Calculations on an In atom (with a share of the trapped electrons; neighbours O at 2.11, 2.13, 2.14 and 2.39 Å; nearest metal Ga at 3.00 Å; 1.9 Å from the defect) at an O vacancy (charge 0; the missing O was bonded to 2 In and 2 Ga; nearest metals In at 1.9 Å, Ga at 2.1 Å, Ga at 2.2 Å, In at 2.4 Å and Zn at 2.9 Å) in amorphous mixed oxide of indium, gallium and zinc in the atomic proportions 2:1:2 with DFT (r2SCAN) (remark: a learned potential made the glass; it may ionize in a larger cell) yield an excess s-electron population in the atomic sphere over that of the same atom in the absence of the defect of 0.12.
Calculations on an In atom (bonded to 5 O; 3.65 Å from the defect) at interstitial H (charge -1; as H on metal; nearest metals In at 1.8 Å, Zn at 2.2 Å, In at 2.8 Å, In at 3.2 Å and In at 3.2 Å) in amorphous mixed oxide of indium, gallium and zinc in the atomic proportions 10:1:1 with DFT (r2SCAN) (remark: such values missed their lab check, which had only other elements; a learned potential made the glass; usually not the lowest form at this charge; includes a lasting rearrangement of the glass) yield a quadrupole coupling constant C_Q of ¹¹⁵In of 324 MHz and a ηQ of 0.69.
Calculations on the reaction Mo(cyclo[CCHCHCHCH])(Cp)* → Mo(Cp)* + cyclo[CCHCHCHCH]* on Si-terminated hexagonal MoSi2(10-11) with harmonic transition-state theory on r2SCAN+rVV10//rev-vdW-DF2 (remark: the same calculation in rev-vdW-DF2 missed its lab check on barriers; the saddle has no imaginary mode on a rigid slab) yield a log10(kf/s⁻¹) at 200 °C of 9.2, a log10(kf/s⁻¹) at 300 °C of 9.8, a log10(kf/s⁻¹) at 400 °C of 10.3 and a log10(k_rev/s⁻¹) at 300 °C, per site at unit coverages of 6.4.
Calculations on a gallium-on-zirconium substitution in monoclinic ZrO2 (N↑ − N↓ equivalent to 2 μB at q = +1 and 1 μB at q = 0, higher-lying local minimum at q = 0) with DFT (r2SCAN) (remark: the same atoms are lower as another defect; such energies were too low in their lab check) yield a vertical emission energy for radiative electron capture at charge state +1 of 3.12 eV.
Calculations on the reaction Ru(Me-amd)2(CO)2* → Ru(Me-amd)2(CO)* + CO* on Ru(10-15) precovered with 10.6 B per nm² (1.69 nm² cell, Me-amd: N,N'-dimethylacetamidinate) with rev-vdW-DF2 (remark: the barrier may be far too high, as the path may not begin at the reactant's lowest pose; the saddle has no imaginary mode on a rigid slab; the surface itself rearranges; the search may have missed a lower arrangement of the layer) yield a stretched Ru-C bond length in the TS geometry (bond breaking) of 2.62 angstrom, a net adsorbate charge at the transition state from Bader analysis of -0.66 e and a zero-point energy correction to the forward activation energy of -0.03 eV.
Calculations on a 4-layer stack of GaSe in AbbA BaaB AbbA BaaB stacking (sites lettered from the bottom, anions in capitals) with rev-vdW-DF2 with spin-orbit coupling (remark: not checked against measurements) yield an electrostatic potential offset of layer 2 relative to layer 1 (averaged over each layer's atoms, layers labelled from the bottom) of 12.1 mV, an electrostatic potential offset of layer 3 relative to layer 2 (averaged over each layer's atoms, layers labelled from the bottom) of 0.0 mV and an electrostatic potential offset of layer 4 relative to layer 3 (averaged over each layer's atoms, layers labelled from the bottom) of -12.1 mV.
With DFT (r2SCAN), we obtain for Mg on Ga's site next to interstitial Li in zinc-blende GaAs in F-43m (charge 0, C2v symmetry, atom: the defect's Li, with 4 As, 5 Ga and 1 Mg as neighbours) a largest eigenvalue of the on-site force-constant matrix (all other atoms held fixed) of 3.55 eV/Å², an on-site force constant along the intermediate principal axis (all other atoms fixed) of 3.45 eV/Å² and an on-site force constant along the softest direction (all other atoms fixed) of 3.18 eV/Å².
Calculations on wurtzite AlN with Ca on 16.7% of the cation sites and Zr on 16.7% of the cation sites ((0001) film at -3% biaxial strain, one quasi-random Al32Ca8Zr8N48 cell, lowest unconstrained path found for polarization reversal in 48 formula units) with DFT-PBEsol (remark: not checked against measurements) yield an energy barrier to polarisation reversal, ΔEb of 39.7 meV per formula unit.
With hybrid DFT (HSE06), we obtain for a complex of an O vacancy and 2 substitutional Al (replacing 2 neighboring Hf) close to the amorphous HfO2/amorphous SiO2 interface (1.2 Å into the a-HfO2 from interface 1) (remark: one site in one model; this method missed its lab check) an A_iso(17O) of the atom with the highest spin population, q = +1 of -57.4 MHz.
With PBEsol on HSE06 geometries, we obtain for Tc on Al's site in wurtzite AlN in P63mc (charge -1, spin 5/2, about C3v symmetry, nucleus: Tc with 4 N at 2.14 to 2.15 Å, part of the defect and with the most spin) a ∫(ρ↑ − ρ↓) dV over the atom's Voronoi cell of 3.482 electrons.
Calculations on an H atom (neighbours Ga at 1.54 Å (which has 3 O); nearest O at 2.26 and 2.53 Å) at an O vacancy with one H 3.9 Å away (charge 0; as H on metal; the missing O was bonded to 1 In and 2 Ga; the metals nearest to the vacant site are Ga at 1.4 Å, In at 2.2 Å, In at 2.5 Å, In at 2.6 Å and In at 3.6 Å) in amorphous In-Ga oxide (In:Ga = 3:1) with HSE06 on r2SCAN geometries (remark: a learned potential made the glass; this form is never the stable one in HSE06) yield an atomic s spin population ρs in the PAW sphere of 0.004 electrons.
With r2SCAN ΔSCF on HSE06 geometries, we obtain for the mean line of the regular Hf atoms inside the amorphous HfO2 in a stack of HfO2/nitrided SiO2 on Si(001) (remark: one small model of the interface) a difference of the Hf 4f binding energy from that of gaseous HfF4 (the solid's counted from the valence band maximum of Si, and the gas's from the vacuum level) of -8.25 eV.
Calculations on H loss from adsorbed SiHCl3 to give SiCl3* and H* on Co/Si-terminated CoSi(100) with 20.5 atoms/nm² of predeposited Co (1.17 nm² of surface per periodic cell) with optB88-vdW//rev-vdW-DF2 (remark: the same calculation in rev-vdW-DF2 missed its lab check on clean surfaces' barriers; the path may rise further; only an estimate, as no saddle converged; further bonds break past the saddle) yield a transition-state energy referenced to the vapour-phase reactant of -0.35 eV.
Calculations on a molybdenum-on-zinc substitution in wurtzite ZnO in P63mc (charge +2, spin 1, about C3v symmetry, nucleus: O with 3 Zn at 2.03 Å and 1 Mo at 2.08 Å, 2.08 Å from the atom with the most spin) with PBEsol on HSE06 geometries yield a ¹⁷O hyperfine coupling (Axx + Ayy + Azz)/3 of 0.78 MHz, a ¹⁷O dipolar hyperfine coupling T (A∥ = a_iso + 2T) of 2.91 MHz, a ¹⁷O nuclear quadrupole coupling e²Qq/h of -0.77 MHz and a ∫(ρ↑ − ρ↓) dV over the atom's Voronoi cell of 0.088 electrons.
With ωB97X-D3(BJ), we obtain for gaseous Fe(OAc)3 (name: tris(acetato)iron) a Hirshfeld charge of the iron atom of 0.62 e, a Hirshfeld charge on each acetato ligand of -0.21 e, a net Hirshfeld spin population at the Fe site of 4.22 and a Hirshfeld spin population on each acetato ligand of 0.26.
With DFT (r2SCAN), we obtain for Cr solute at the Σ3 (112)[1-10] STGB in fcc Cu (substituting for Cu on the boundary plane, one solute atom per 0.63 nm²) (remark: this method missed its lab check) a solute segregation energy, referenced to a substitutional site in bulk Cu (negative values favour segregation) of 0.02 eV.